Simulation summary

Q: What does r²SCAN+D3(BJ) give for a sheet of VPO₅?
A: The CBM depth below vacuum is 6.07 eV.

Q: What does PET-OMat-S (machine-learned potential) give for GaPdZr₂ (No. 123)?
A: The mean atomic volume is 18.6 Å³ per atom.

Task: estimate the LDA result for a Sn atom occupying an Al lattice site in AlAu₂Pd₂ (No. 139) (substituted fraction x = 1/5) (remark: doubtful: it includes the strain energy of another functional's geometry).
Answer: energy of substitution 1.50 eV

Q: What does HSE03 give for a sheet of Pb₂GeBr₆ (No. 162) (1-layer slab)?
A: The calculated band gap is 3.15 eV.

Q: What does LDA give for the (10-11) surface of SrTa2O6 (P-31m) (10.4 Å film)?
A: The CBM depth below vacuum is 3.14 eV.

Q: What does r²SCAN give for NbRuO₄ (No. 113)?
A: The mean atomic volume is 11.1 Å³ per atom.

Task: estimate the HSE06 result for neutral Al on the Sc site (site 3 of 4) in Al₂ZrSc₉ (No. 123) (vs. pure elements, 24 atoms/cell) (remark: doubtful: it includes the strain energy of another functional's geometry).
Answer: defect formation enthalpy ΔH_f -0.73 eV

Task: estimate the r²SCAN+D3(BJ) result for RhIrW₂ (100) (No. 139) (film 7.7 angstroms in thickness).
Answer: electronic density of states near the Fermi level (within about 0.2 eV) 0.901 states/eV per atom

Task: estimate the HSE06 result for the (100) surface of MgCdZn2O4 (I-4m2) (4.4 Å film).
Answer: average nearest-neighbor distance ⟨d_NN⟩ 2.050 Å, height difference between the highest and lowest nuclei in the film 2.739 Å and minimum interatomic distance 1.984 Å

Q: What does r²SCAN give for a (001) film of Rh (about 9 Å thick, with Pt for the outermost Rh)?
A: The E_vac − E_F is 5.62 eV.

Q: What does TM give for La3Y6In9Bi2Te16 (P1) (middle pair) (remark: doubtful: it includes the strain energy of another functional's geometry)?
A: The E(pair) − E(isolated defects) is 0.152 eV.

Task: estimate the PBEsol result for ordered Mg₀.₅Zn₀.₂₅Hg₀.₂₅S₀.₂₅Se₀.₇₅ (No. 6).
Answer: longitudinal wave speed c_L in a polycrystal 3.993 km/s, S-wave velocity of the polycrystalline material 1.881 km/s and Debye temperature (elastic) 215.7 K

Q: What does r²SCAN give for NbHf₂C₃ (101̄0) (No. 164) (film 8.4 angstroms in thickness)?
A: The calculated band gap is 0.00 eV.

Task: estimate the AM05 result for a neutral Y monovacancy (site 3 of 3) in HfY₅N₆ (No. 12) (vs. pure elements, 36 atoms/cell) (remark: doubtful: it includes the strain energy of another functional's geometry).
Answer: defect formation enthalpy ΔH_f 5.95 eV

Task: estimate the r²SCAN result for a P atom occupying a C lattice site in GaTi₂C MAX phase (No. 194) (substituted fraction x = 1/8).
Answer: length of lattice vector a 3.111 Å, cell parameter along the c axis 13.35 Å, doped-site bond distance d_avg, averaged over the 6 nearest neighbours 2.280 Å and ΔV/V (per-atom volumes) 2.772 %

Q: What does r²SCAN+D4 give for Zn₂MgS₃ (100) (No. 119) (film 7.7 angstroms in thickness) (remark: doubtful: it includes the strain energy of another functional's geometry)?
A: The specific surface energy is 0.68 J/m2.

Q: What does PBEsol give for MnCrVSi (110) (No. 216) (film 6.0 angstroms in thickness) (remark: doubtful)?
A: The specific surface energy is 2.81 J/m2.

Q: What does SevenNet-l3i5 (machine-learned potential) give for a P atom occupying a N lattice site (5-fold site) in Nb₄N₅ (No. 87) (substituted fraction x = 1/20)?
A: The energy of substitution is 1.64 eV.

Task: estimate the r²SCAN result for a Pt atom occupying a Si lattice site in wadsleyite (Mg₂SiO₄) (substituted fraction x = 1/8).
Answer: cell spin magnetic moment 2 μ_B and maximum site-projected spin moment 0.816 μ_B

Q: What does BEEF-vdW give for Cu3Sn (P63/mmc)?
A: The electronic density of states near the Fermi level (within about 0.4 eV) is 0.275 states/eV per atom.

Task: estimate the HSE06 result for the (110) surface of Zr2MoAu (P4/mmm) (4.8 Å film).
Answer: calculated band gap 0.00 eV

Q: What does TPSS give for a neutral Mg-on-Pd antisite in Mg4PdAg2 (R-3m) (28-atom cell)?
A: The electronic density of states near the Fermi level (within about 0.4 eV) is 0.324 states/eV per atom.

Task: estimate the HSE06 result for neutral Na on the Be site in BeNaP (No. 194) (vs. pure elements, 54 atoms/cell) (remark: doubtful: it includes the strain energy of another functional's geometry).
Answer: defect formation enthalpy ΔH_f 2.93 eV

Task: estimate the TASK result for IrRuBaGe₂ (100) (No. 119) (film 8.5 angstroms in thickness).
Answer: valence band maximum below the vacuum level 3.43 eV